DFT results

r2SCAN run on BiMg2O2(PO4) [Pnma, no. 62] finished: frequency of the strongest IR mode = 964 cm-1, intensity of the strongest infrared line = 915 km/mol, sum of infrared (IR) band intensities = 6715 km/mol, highest LO frequency of the IR-active modes = 1148 cm-1